Calculated properties

In2Se in P-3m1, (10-11) surface, 8.9 Å film
functional: rMS-RPBEl
E_vac − EF: 3.61 eV

PtNbGe(010) slab in P2_1/m, 5.8 Å film
functional: DFT-HSE06
E_vac − EF: 4.60 eV

Y3FeAg, (010) film, about 8 Å thick (on the ordered crystal's own axes), with Au for the outermost Ag
functional: DFT-PBEsol
E_vac − EF: 2.93 eV

AlNb4C2As(11-20) slab in P-6m2, 8.0 Å film
functional: AM05
E_vac − EF: 3.45 eV

AlPdZr2(110) slab in P4/mmm, 8.5 Å film
functional: HSE12s
E_vac − EF: 3.79 eV

Ca4S3 in R-3m, (10-11) surface, 10.2 Å film
functional: DFT (LDA)
E_vac − EF: 3.84 eV

Au2RhSc(100) slab in I4/mmm, 5.8 Å film
functional: DFT-PBEsol
E_vac − EF: 4.57 eV

Rh2FeGe, slab cut parallel to the (100) plane, about 8 Å thick (on the ordered crystal's own axes), with Mn for the outermost Fe
functional: DFT-PBEsol
E_vac − EF: 4.62 eV

NiCr2B2(100) slab in Immm, 10.6 Å film
functional: DFT-r2SCAN
E_vac − EF: 4.59 eV

SnZnIrSr(11-20) slab in R3m, 4.4 Å film
functional: DFT-PBEsol
E_vac − EF: 3.26 eV

Pt4Co(110) slab in I4/m, 4.3 Å film
functional: DFT-PBEsol
E_vac − EF: 5.60 eV

AlIr2HfSr(100) slab in I-4m2, 17.0 Å film
functional: DFT-HSE06
E_vac − EF: 3.51 eV